Computed values

Mg4SnSe5 (space group Immm)
functional: HSE06
computed VBM–CBM gap: 0.90 eV

PoAlGaO4 (space group I-4m2)
functional: r2SCAN+D4
lowest ω_opt(Γ) (< 0 if imaginary): 20.49 cm⁻¹
average electronic part of the relative permittivity: 3.503
n_avg (long-wavelength limit, mean over directions): 1.872

BeHgZnTe3 (space group Imm2)
functional: LDA
remark: doubtful: it includes the strain energy of another functional's geometry
formation energy per atom: -0.26 eV/atom

Sr2CuN2 (space group I4/mmm)
functional: r2SCAN
formation energy per atom: -0.56 eV/atom

NbGaF6 (space group P312), under biaxial strain of -0.8% in the (0001) plane
functional: WC
computed lowest direct band-gap energy E_dir: 3.306 eV

MgTaSb (space group P4/nmm)
functional: PBEsol
average volume per atom: 20.8 Å3/atom

WMoC2 (space group Pmm2)
functional: r2SCAN+SOC
DOS within ~0.2 eV of E_F: 0.172 states/eV per atom
mean Fermi speed: 4.860 10⁵ m/s

Ta4WRu3 (space group P4/mmm)
functional: PBEsol
C33: 415.6 GPa
C44: 92.67 GPa
Poisson's ratio (Hill): 0.381